Computed values

r²SCAN run on Ga₂O₃ with an amorphous structure, Ga atom (neighbours O at 1.89 and 1.92 Å; H at 1.58 Å; nearest metal Ga at 3.03 Å; 1.2 Å from the defect) with the most spin in its sphere at an O vacancy with one H 2.1 Å away (charge 0; as H on metal; the missing O was bonded to 2 Ga; the metals nearest to the vacant site are Ga at 1.2 Å, Ga at 2.2 Å, Ga at 3.2 Å, Ga at 3.5 Å and Ga at 3.5 Å) (remark: not checked against measurements; a learned potential made the glass; this method's Ga and In couplings were 30 to 70% too small in two measured radicals; the isotropic part lacks core polarization; this form is never the stable one in HSE06) finished: isotropic component of the ⁶⁹Ga hyperfine coupling tensor = 1499 MHz, ⁶⁹Ga principal HFCC (smallest in magnitude) = 1396 MHz, ⁶⁹Ga HFC tensor principal value of intermediate magnitude = 1403 MHz, principal ⁶⁹Ga HFCC (largest in magnitude) = 1698 MHz
LAK on r²SCAN geometries run on amorphous 3:2:1 indium-gallium-zinc oxide, metal with the most spin at an O vacancy holding one H (charge 0; with one electron trapped on metals) (remark: not checked against measurements; a learned potential made the glass; the isotropic part lacks core polarization; such forms are almost never the stable ones; some sites may ionize in a larger cell; some sites have a separate and much higher structure than the next lower charge's) finished: average ⁶⁹Ga A_iso over 6 sites where that is Ga = 2056 MHz, A_iso(⁶⁹Ga), minimum over 6 sites where that is Ga = 1294 MHz, highest isotropic ⁶⁹Ga hyperfine coupling constant among 6 sites where that is Ga = 3236 MHz, scatter (1σ) of the isotropic ⁶⁹Ga hyperfine coupling over 6 sites where that is Ga = 771 MHz